Compound & Symmetry & Functional & Computed widest gap near the Fermi level [eV] & Computed gap between filled and empty levels [eV] \\
\hline
Y3In3TiS8 (yttrium indium titanium sulfide) & No. 166 & hybrid DFT (HSE06) & 0.463 & 0.463 \\